* CdI2-type PtSe2, -1.2% [1-100] uniaxial strain: PBE+D3(BJ) lattice constant a 3.743 Å, lattice constant c 4.838 Å, density 9.911 g/cm³, mean distance to the nearest neighbour 2.517 Å, shortest distance from Se to its first shell of neighbours 2.517 Å, longest distance from Se to its first shell of neighbours 2.526 Å [measured: unstrained PtSe2 (P-3m1): density = 9.53 g/cm³; unstrained PtSe2 (hexagonal, P-3m1): a = 3.75, c = 5.06 Å]